DFT results

Formula & Symmetry & Theory & Result \\
\hline
Zr$_2$Ag$_2$Ga$_3$Sn & Fmmm & LDA & density of electronic states g(E) within roughly 0.2 eV on either side of the Fermi level 0.387 states/eV per atom \\
Ag$_2$Cu$_2$Zn & R-3m & HSE06 & density of electronic states g(E) within roughly 0.2 eV on either side of the Fermi level 0.257 states/eV per atom \\
Cr$_2$Fe & Cmcm & AM05 & density of electronic states g(E) within roughly 0.2 eV on either side of the Fermi level 1.094 states/eV per atom; spin polarization around the Fermi energy 24.35 %; maximum local spin moment 1.675 μ_B \\
ordered Sn$_{0.5}$Ge$_{2.5}$Pb & Pmm2 & MS1 & density of electronic states g(E) within roughly 0.2 eV on either side of the Fermi level 0.129 states/eV per atom \\